First-principles data

EAM (force field) run on AuPd4 (space group #166) finished: cell volume per atom = 15.2 Å3/atom
DFT (PBEsol) run on InGa2AlO6 (space group #8), +1.5% biaxial strain in the (001) plane finished: cell volume per atom = 11.4 Å3/atom
PET-MAD-S 1.6 (machine-learned potential) run on SrTaNO2 (space group #40) finished: cell volume per atom = 13.1 Å3/atom
DFT (PBEsol) run on ordered Hf0.5Zr0.5O2 (space group #7), at 7.5 GPa finished: cell volume per atom = 11.0 Å3/atom